With HSE06 (partly with r²SCAN force constants) + T-matrix, we obtain for a Mo substitutional (MoGe) in germanium (neutral charge state, spin magnetic moment 2 μB) (remark: not checked against measurements; leaves out scattering by the defect's spin or reorientation; from a small supercell, whose images affect the defect strongly) a lowest resonance frequency in phonon scattering from the phase shifts, including broad resonances of 2.0 THz.

Calculations on interstitial Cu (Cu_i) in beta-silicon carbide (net charge +1 e) with HSE06 (partly with r²SCAN force constants) + T-matrix (remark: not checked against measurements; the defect's scattering is probably a little low; a charged defect's resonance can depend on the cell's size) yield a lowest resonance frequency in phonon scattering from the phase shifts, including broad resonances of 4.9 THz.

Calculations on interstitial F (F_i) in cubic carbon (#227) (net charge -1 e) with HSE06 (partly with r²SCAN force constants) + T-matrix (remark: not checked against measurements; from a small supercell, whose images affect the defect strongly; rough, as an atom is too loosely held to be harmonic) yield a lowest resonance frequency in phonon scattering from the phase shifts, including broad resonances of 2.4 THz.

With r²SCAN + T-matrix, we obtain for Pd replacing Si (PdSi) in zinc blende GeSi (ordered structure, neutral charge state) (remark: not checked against measurements; rough, as its electronic state depends on the k-points; the real, disordered material conducts heat much less well; rough, as an atom is too loosely held to be harmonic) a lowest resonance frequency in phonon scattering from the phase shifts, including broad resonances of 0.37 THz.

Calculations on interstitial vanadium in silicon (net charge: +2, number of unpaired electrons: 3) with r²SCAN + T-matrix (remark: not checked against measurements; leaves out scattering by the defect's spin or reorientation) yield a lowest resonance frequency in phonon scattering from the phase shifts, including broad resonances of 6.5 THz.

With HSE06 (partly with r²SCAN force constants) + T-matrix, we obtain for Y on Al's site in alpha-Al2O3 (R-3c) (neutral) (remark: not checked against measurements) a lowest resonance frequency in phonon scattering from the phase shifts, including broad resonances of 3.8 THz.

With PBEsol (partly with r²SCAN force constants) + T-matrix, we obtain for W on Ga's site in wurtzite GaN (P63mc) (charge +3) (remark: not checked against measurements; the defect's scattering is probably a little low; a charged defect's resonance can depend on the cell's size; from a small supercell, whose images affect the defect strongly) a lowest resonance frequency in phonon scattering from the phase shifts, including broad resonances of 3.6 THz.

Calculations on interstitial Ni (Ni_i) in aluminum nitride (charge state q = 0) with r²SCAN + T-matrix (remark: not checked against measurements) yield a lowest resonance frequency in phonon scattering from the phase shifts, including broad resonances of 4.7 THz.